We ran revPBE on the (100) surface of rutile SnO2 in P42/mnm (4.8 Å film) and found that its electron affinity χ is 5.98 eV. Experimentally, SnO2 (P42/mnm) has an electron affinity of 4.45 eV.
When the (001) surface of Bi2Se3 in Pnma (11.4 Å film) is calculated with LDA, the electron affinity χ is 4.59 eV.
When a GaAlSb2(11-20) slab in R3m, No. 160 (6.6 Å thick layer) is calculated with HSE06, the electron affinity χ is 4.55 eV.
When the (11-20) surface of InGaN2 in P3m1 (8.4 Å film) is calculated with r2SCAN+D4, the electron affinity χ is 4.50 eV.